Computed values

1. a-InGaZnO4 (low density, 5.53 g/cc), random atom, defect-free: HSE06 ΔSCF on r2SCAN geometries (remark: not checked against measurements; a learned potential made the glass) O 1s core-level binding energy shift relative to the O average in the defect-free film, averaged over the 4 sites bonded to 1 Ga and 3 Zn 0.17 eV, O 1s core-level binding energy shift relative to the O average in the defect-free film, averaged over the 4 sites bonded to 2 In and 1 Ga -0.07 eV, O 1s BE shift vs. the defect-free film's O mean (average of the 5 sites with 2 In, 1 Ga, and 1 Zn nearest neighbors) 0.17 eV, O 1s core-level binding energy shift relative to the O average in the defect-free film, averaged over the 5 sites bonded to 2 In and 2 Zn -0.26 eV, average O 1s binding energy shift of the 4 O atoms coordinated by 4 In, with respect to the O average in the defect-free film -0.08 eV, O 1s core-level binding energy shift relative to the O average in the defect-free film, averaged over the 6 sites bonded to 1 In and 2 Ga 0.15 eV
2. the gas-phase ion-pair formation e⁻ + TeHF → TeF⁺ + H⁻ + e⁻: r2SCAN-D4//ωB97X-D3(BJ) (remark: not checked against measurements) thermodynamic threshold (T = 0 K) 11.01 eV
3. a free-standing (100) film of 8 cation layers cut from tetragonal (P42/nmc) ZrO2, indexed on a 3.6 × 3.6 × 5.2 Å cell, in-plane lattice relaxed, with areas as cut, bare: PBEsol on r2SCAN+rVV10 geometries (remark: not checked against measurements) E_rel of the parent crystal (reference: bulk monoclinic P21/c) 78.7 meV per cation
4. a-InGaO (In:Ga = 1:5), Ga atom (neighbours O at 1.76, 1.83, 1.85 and 1.90 Å; nearest metal Ga at 2.97 Å; 4.24 Å from the defect) at an O vacancy (charge +1; the missing O was bonded to 1 In and 2 Ga; nearest metals Ga at 2.1 Å, In at 2.1 Å, Ga at 2.6 Å, Ga at 2.9 Å and Ga at 3.4 Å): r²SCAN (remark: not checked against measurements; a learned potential made the glass; it may ionize in a larger cell; this method's Ga and In couplings were 30 to 70% too small in two measured radicals; the isotropic part lacks core polarization; this form is never the stable one in HSE06) isotropic average Tr(A)/3 of the ⁶⁹Ga hyperfine tensor 158 MHz, smallest-magnitude ⁶⁹Ga A-tensor principal value 153 MHz, intermediate-magnitude principal value of the ⁶⁹Ga hyperfine tensor 153 MHz, principal ⁶⁹Ga HFCC (largest in magnitude) 168 MHz
5. zinc blende AlN with Er on 33.3% of the cation sites, stress-free, one quasi-random Al32Er16N48 cell: r2SCAN+rVV10 (remark: not checked against measurements) cell parameter a 4.634 Å
6. wurtzite GaN (space group P63mc), As on N's site next to a vacancy of Ga, charge -2, spin 1/2, about Cs symmetry, nucleus: Ga with 4 N at 1.94 to 1.95 Å, 5.41 Å from the atom with the most spin, mean of 2 alike: HSE06 ⁶⁹Ga quadrupole coupling constant 3.02 MHz, asymmetry parameter η 0.56, Voronoi spin population of the atom 0.003 electrons, s-orbital spin population in the atom's PAW sphere 0.001 electrons, PAW-sphere p spin population of the atom 0.002 electrons, Nd↑ − Nd↓ in the atom's PAW sphere 0.001 electrons
7. Cu2O(100) with 5.6 bridging OH/nm² (model of native copper oxide), reaction [C4H9O3P]H* + MoCl5 → [C4H9O3P]MoCl4* + HCl at a full inhibitor layer of butylphosphonic acid (bound by BuPO3H2 + OH* → PC4H10O3* + H2O; 5.6 per nm²), less one molecule per cell,, 1.43 nm² cell, gas at 10 Pa: transition-state theory on optB88-vdW//r2SCAN+rVV10 (remark: not checked against measurements; from a constrained structure, not a true saddle; its electronic state is in doubt; the adsorbed precursor is ionized, so this holds only at about one per cell; the reference layer relaxed to a lower form; the true top may be higher; with estimated vibrations) log10 of the surface reaction rate constant relative to the adsorbed state, k in s⁻¹, T = 400 °C -4.0
8. α-cristobalite SiO2(101) surface with 4.9 single silanol groups per nm², band of the rock of CH2 bonded to C and N (mixed with the rock of CH3 bonded to C; the lower in wavenumber of 2 such; 2 modes per cell) at the reacting site after the step O-H* + Hf(NEtMe)4 → O-Hf(NEtMe)3* + HNEtMe, 1.6 nm² cell: rev-vdW-DF2 (remark: not checked against measurements; the product may have lower forms) surface-normal component of the infrared intensity per cell 1.1 km/mol
9. gas-phase dissociation OiPr → MeCHO + CH3, parent molecule: isopropoxyl radical: ωB97M-V//ωB97X-D3(BJ) (remark: not checked against measurements) 0 K bond dissociation energy 0.29 eV
10. C2H4 adsorbed on NH2/NH3-terminated AlN(0001), 3 NH2 and 1 NH3 per 4 top Al atoms, coverage 1.00 per nm², intact: r2SCAN+rVV10 (remark: the slab has an unscreened polarization field) distortion energy of the surface on adsorption 0.00 eV, ΔE_def of the adsorbate 0.00 eV, ΔE_int of the deformed adsorbate and slab -0.23 eV, Ec^nl contribution to E_ads -0.13 eV, ΔZPE_ads 0.02 eV, highest adsorbate harmonic frequency 3219 1/cm
11. Ni(acac)2 adsorbed on Al/Ni-terminated NiAl(110) precovered with 7.3 CH3 per nm², 1.64 nm² cell, acac: acetylacetonate: optB88-vdW//rev-vdW-DF2 (remark: the same calculation in rev-vdW-DF2 missed its lab check on clean surfaces) chemisorption or physisorption energy (negative if bound) -1.13 eV
12. otherwise H-saturated 4H-SiC(000-1), reaction C2H4(g) → C2H4* (addition to dangling bonds; one C atom bonds to each site) at two neighbouring top atoms (bare C and bare C), 0.98 nm² cell: ωB97M-V//r2SCAN+rVV10 (remark: not checked against measurements; a structure isn't fully relaxed; its electronic state is in doubt) adsorption energy of the reactant before it reacts (negative values mean binding) -0.25 eV